DFT results

Ca/Zr co-substituted wurtzite AlN with cation-site fractions of 16.7% Ca and 16.7% Zr, (0001) film, -3% biaxial strain, one Al32Ca8Zr8N48 SQS by DFT-PBEsol (remark: the same calculation in r2SCAN+rVV10 missed its lab check) -> in-plane optical dielectric constant (perpendicular to c) 5.63, ε_∞,∥ 5.80
beta-Si3N4 (P63/m), Nb on Si's site, charge +1, no free-carrier scattering, 1e20 defects/cm³, averaged over directions by PBEsol (partly with r²SCAN force constants) + T-matrix and Boltzmann transport (remark: the same calculation in r2SCAN missed its lab check on dopants that give free carriers; the defect's scattering is probably a little low; may not be converged in the phonon mesh; this method makes the pure crystal's conductivity far too high) -> lattice thermal conductivity at 300 K with a boundary scattering length of 20 nm 16.4 W m⁻¹ K⁻¹, lattice thermal conductivity at 300 K with a boundary scattering length of 100 nm 28.9 W m⁻¹ K⁻¹, lattice thermal conductivity at 300 K with a boundary scattering length of 1000 nm 43.8 W m⁻¹ K⁻¹
rhodium (Fm-3m), substitutional Sn on the Rh site at the maximum of the generalized stacking fault energy (GSFE) curve for 1/6[11-2] slip on the (111) plane by RPBE on r²SCAN geometries (remark: not checked against measurements) -> ΔE_seg (site adjacent to the fault plane, nearest position, negative = segregation favored) -0.164 eV
the gas-phase dissociation Si2Cl6⁺ → SiCl3⁺ + SiCl3 by ωB97M-V//ωB97X-D3(BJ) (remark: not checked against measurements) -> dissociation energy D_0 1.29 eV
reaction Ru(acac)(CO)* → Ru(acac)* + CO* on Ru(0001), acac: acetylacetonate by optB88-vdW//rev-vdW-DF2 (remark: this method puts whole depositions too far uphill) -> Δ_rE for separately adsorbed species 0.14 eV
wurtzite AlN doped with La (8.33% of all cation sites), with the dopants restricted to alternating c-planes, σ = 0, Al44La4N48 supercell, monodomain by r²SCAN+rVV10 -> clamped-ion piezoelectric constant e33 -0.54 C m⁻², ion-relaxation contribution to e33 1.80 C m⁻², frozen-ion elastic constant C33 446 GPa
amorphous 4:1:1 indium-gallium-zinc oxide, O atom (bonded to 4 In; to 2 In and 1 Ga without the defect; 1.91 Å from the defect) at an O vacancy holding one H (charge -1; as H on metal; the missing O was bonded to 2 In and 1 Ga; nearest metals In at 1.7 Å, In at 1.8 Å, In at 2.1 Å, In at 3.0 Å and In at 3.6 Å) by LAK on r²SCAN geometries (remark: such values missed their lab check; a learned potential made the glass; it may ionize in a larger cell; metals trap two of the electrons, and in HSE06 such forms are almost never as stable as charge +1; the sign means little, as η is near 1) -> oxygen-17 quadrupolar coupling C_Q -2.87 MHz
amorphous 3:1:1 indium-gallium-zinc oxide, In atom (bonded to 6 O at 2.16 to 2.35 Å), undefected host, quenched structure no. 2 by r²SCAN with semicore states (remark: such values missed their lab check, which had only other elements; a learned potential made the glass; the sign means little, as η is near 1) -> C_Q(¹¹⁵In) 201 MHz
free-standing HfO2 slab (parent phase: polar orthorhombic Pca21, orientation: (110), cation layers: 8), polar axis along c, 3 HCl adsorbed on each surface per 36 Å² cell by r²SCAN+rVV10 (remark: not checked against measurements) -> surface formation energy (mean of both faces, relative to the crystal and free HCl at 0 K) -0.24 J m⁻², energy with respect to the bulk monoclinic (P21/c) phase and isolated HCl at 0 K -24.6 meV per cation, E_rel of the parent crystal (reference: bulk monoclinic P21/c) 44.8 meV per cation, E_ads per HCl on the clean slab (negative if exothermic) -1.759 eV
bond-switch-generated a-SiO2 of normal density, one CO2 molecule by PBE0-D3(BJ) on r²SCAN+rVV10 geometries (remark: not checked against measurements; the glass is a bond-switching model) -> energy barrier for permeation from the gas phase to the highest saddle point on the most favourable path through the glass, median across 5 simulation cells 0.75 eV, activation energy for diffusion, from the most stable site to the top of the easiest path through the glass (median of 5 cells) 1.16 eV
crystalline Si3Ge (P-4m2) with 2.5×10²⁰ cm⁻³ of B impurities at 0.694% Si-site occupancy, ordered alloy, periodic array of neutral dopants, site beside 4 Si, at the undoped r2SCAN lattice, site symmetry -42m, no spin-orbit coupling by TASK on r²SCAN geometries (remark: not checked against measurements; another form is close in energy, and other methods may prefer it) -> distance of the Fermi level below the top of the valence band when as many holes are added to the undoped host's rigid bands 0.164 eV, DOS at the Fermi level in the rigid-band approximation (undoped host, same hole density) 2.6e+21 per eV per cm³
the reactant complex of the gas-phase protolysis MoO2F2 + CH3OH → MoO2(CH3O)F + HF, singlet by PBE0-D3(BJ)//ωB97X-D3(BJ) (remark: not checked against measurements) -> relative enthalpy ΔH at 298 K (isolated reactants taken as zero) -55.2 kJ/mol
Si-N bond-breaking reaction in wet etching of silicon nitride by aqueous F⁻ (cluster model Si(OH)3-NHSiH3), 3 additional explicit water molecules, 1 M etchant, associative mechanism by ωB97M-V/SMD//B3LYP-D4 (remark: this method missed its lab check; the change with temperature is unreliable; ωB97M-V's Si-N barriers are far below those from measured etch rates) -> activation free energy at 80 °C (largest rise from the reactants or any earlier minimum) 77.9 kJ/mol, per-bond log10 TST rate (rate in s⁻¹) for 1 M etchant at T = 80 °C 1.3
Ta-doped 180° (010) domain wall (Ta on the Hf site) in the polar orthorhombic Pca2_1 phase of HfO2, Pbca-type wall (tetragonal X_2⁻ mode changes sign, polar layers in register), net charge +1, defect at fractional position (0, 0, 0) of the nonpolar parent, wall area 53 Å² per defect, wall migration by the shift-across path (O crosses the cation plane) by LDA on r²SCAN+rVV10 geometries (remark: not checked against measurements; uncorrected for its images' field, which can attract the wall) -> ΔE‡ of the domain-wall step through the defect, easier direction 0.946 eV, barrier to the wall stepping through the defect in the less favorable direction 0.963 eV, overall barrier to wall passage through the defect, lower-barrier direction 0.977 eV, overall energy barrier for the domain wall to pass the defect, harder direction 0.977 eV
amorphous 3:1:2 indium-gallium-zinc oxide, Zn atom (bonded to 4 O; 3.22 Å from the defect) at an O vacancy holding one H (charge +1; as H on metal; the missing O was bonded to 3 In and 1 Ga; nearest metals In at 2.0 Å, In at 2.2 Å, In at 2.3 Å, Ga at 2.8 Å and Zn at 3.2 Å) by DFT (r2SCAN) (remark: not checked against measurements; a learned potential made the glass; without the cell's charged background, about 0.2 eV higher per unit of positive charge; with the core hole its sign may differ) -> initial-state contribution to the Zn 1s binding energy shift from the average over Zn atoms in the defect-free film -0.09 eV, initial-state Zn 1s core-level binding energy shift relative to the same atom in the defect-free structure -0.01 eV
gaseous Ge(SiH3)4, name: tetrakis(silyl)germane by ωB97M-V//ωB97X-D3(BJ) -> √⟨r²⟩ of the excess-electron orbital at the anion's equilibrium structure 2.8 angstrom
isolated neutral H–He diatomic system, lowest electronic state obtained, classical binary collision, repulsive part of the potential only, hydrogen on helium at rest, incident energy in the lab frame by scalar-relativistic r²SCAN (remark: not checked against measurements) -> nuclear stopping power per unit atomic number density at 125 eV 4.80 eV Å², nuclear stopping power per unit atomic number density at 376 eV 3.97 eV Å²
amorphous In-Ga-Zn oxide (In:Ga:Zn = 2:3:1), O atom (of a hydroxyl; neighbours In at 2.14 Å (which has 5 O), In at 2.31 Å (6 O), In at 2.38 Å (6 O); H at 0.977 Å; 0.98 Å from the defect) at an O vacancy holding two H (charge +2; as one H on metal and a hydroxyl; the missing O was bonded to 2 In, 1 Ga and 1 Zn; nearest metals Ga at 1.8 Å, In at 2.2 Å, Zn at 2.5 Å, In at 2.5 Å and In at 3.6 Å) by HSE06 on r²SCAN geometries (remark: such values missed their lab check; a learned potential made the glass; the sign means little, as η is near 1) -> oxygen-17 quadrupolar coupling C_Q 5.67 MHz, EFG tensor asymmetry 0.97
dissociation of gas-phase CoH(CO)2⁺ into Co(CO)2⁺ and H by ωB97M-V//ωB97X-D3(BJ) (remark: not checked against measurements) -> dissociation energy D_0 1.47 eV
gaseous SiHBr3, name: tribromosilane by CCSD(T)//ωB97X-D3(BJ) (remark: not checked against measurements) -> EA (adiabatic) 0.88 eV, VDE of the anion 2.67 eV
in-layer H interstitial defect in free-standing ML 2H-MoS2 by hybrid DFT (HSE06) -> charge state with the lowest formation energy at midgap E_F 1 e, highest stable charge state 1 e, smallest stable q (signed) 0.00 e
clean Cu(111), surface Cu atom (bonded to 9 Cu, and to I and Zr of the adsorbate; 0.1 Å above the adsorbate-free surface's top heavy atom; one of 2 alike) beside intact adsorbed ZrI4, areal coverage of 1.14 per square nanometer by RPBE ΔSCF on r²SCAN+rVV10 geometries (remark: its lab check passed, but had no case like this) -> Fermi-referenced Cu 2p3/2 XPS binding energy calibrated to a single measured peak 932.75 eV, Cu 2p3/2 core-level shift with respect to the substrate line -0.06 eV
A15 Mo3Al, monocrystalline, zero surface specularity, mean over crystallographic orientations by r²SCAN + a Boltzmann size-effect model (remark: not checked against measurements; its bulk resistivity comes from a calculation that missed its lab check) -> 295 K resistivity of a square nanowire, 5 nm × 5 nm cross-section 49.0 uOhm cm, 295 K resistivity of a square nanowire, 10 nm × 10 nm cross-section 34.7 uOhm cm, 295 K resistivity of a square nanowire, 20 nm × 20 nm cross-section 27.6 uOhm cm, 295 K resistivity of a square nanowire, 50 nm × 50 nm cross-section 23.6 uOhm cm
adsorbed F adatom on a free-standing pentagonal PdS2 sheet one layer thick by r²SCAN+rVV10 (remark: such values missed their lab check) -> (0/+) defect level above the top of the valence band 0.27 eV, (0/+) defect level below the bottom of the conduction band 1.17 eV, position of the +1/0 defect transition level relative to E_vac -5.49 eV, (-/0) defect level above the top of the valence band 0.97 eV, (-/0) defect level below the bottom of the conduction band 0.46 eV, position of the 0/-1 defect transition level relative to E_vac -4.78 eV
Si dangling bond with two Si and one O back bonds near the interface of Si(001) with a HfO2/SiO2 stack, 0.6 Å into the Si from interface 1, the upper (001) face of Si against SiO2, total charge 0, reaction: Si• + H2O → Si-OH + H by hybrid DFT (HSE06) (remark: one path at one site in one model; the molecule starts bonded to another atom; the released atom ends up bonded, not free; an end point may not be fully relaxed; not checked against measurements) -> initial-state energy relative to the isolated neutral dangling bond and gas-phase H2O -1.46 eV
[Cr(HPO4)(H2O)5]⁺ dissolved in water, octahedral, quartet, ligand bound by 1 phosphoryl O, protonated at phosphoryl O; ligand, in any protonation state: phosphate by ωB97M-V/SMD//B3LYP-D4 with no outer waters -> IAO charge on Cr 1.57 e, IAO fragment charge of the HPO4 ligand -1.38 e, average IAO charge per water ligand 0.16 e, maximum hydrogen IAO charge 0.450 e, spin population at the Cr center 2.92
Al(CH3CH(CH2)CH3)3 adsorbed on Al/Ni-terminated NiAl(110) precovered with 3.0 (Cp) per nm², 1.64 nm² of surface per periodic cell by optB88-vdW//rev-vdW-DF2 (remark: a rough estimate, and no saddle; the path's top lies elsewhere) -> penetration barrier through the adlayer, relative to the gas-phase molecule 0.48 eV
H adatom on Br-terminated Si(100)-(2×1) (one Br per dimer atom), surface concentration 0.85E14 cm-2 by r²SCAN+rVV10 (remark: a bond of the surface opens) -> min. d(H–Si), adsorbate H to surface Si 1.48 angstrom
YAG garnet, P_i by hybrid DFT (HSE06) (remark: a lower state may be missing; the host's gap may be too narrow; this method missed its lab check) -> (+/3+) defect level above the top of the valence band 4.01 eV, (+/3+) defect level below the bottom of the conduction band 2.28 eV, (-/+) defect level above the top of the valence band 4.38 eV, (-/+) defect level below the bottom of the conduction band 1.91 eV
zinc blende AlN with Cr on 16.7% of the cation sites, stress-free, one quasi-random Al40Cr8N48 cell by DFT (LDA) (remark: not checked against measurements) -> ΔE relative to wurtzite -7.1 meV per formula unit
amorphous SiO2 with an orthorhombic Hf0.5Zr0.5O2(100) overlayer, O atom (bonded to 2 Si at 1.60 to 1.61 Å with an angle of 131°; 4.4 Å from the defect's centre; 2.0 Å into the amorphous SiO2 from the interface) at an O vacancy (charge +2; 0.7 Å into the amorphous SiO2 from the interface) in a stack by PBEsol ΔSCF on HSE06 geometries (remark: atoms' shifts narrowly missed their lab check; one small model of the interface; the alloy is an ordered stand-in; atoms move off their sites; includes this model's interface dipole) -> final-state (screening) component of the O 1s binding-energy shift with respect to the mean peak position inside the orthorhombic Hf0.5Zr0.5O2 without the defect 1.49 eV
P21/c-phase ZrO2 with 12.5% of the cation sites taken by Gd and 6.25% of the anion sites taken by F, fully relaxed, single Zr28Gd4O60F4 SQS by hybrid DFT (HSE06) -> mean static relative permittivity at constant strain 18.8, lowest principal clamped static permittivity ε^S 16.3, ε_2^S (static, ε_1^S ≤ ε_2^S ≤ ε_3^S, principal values) 19.6, highest principal static k value at fixed strain 20.4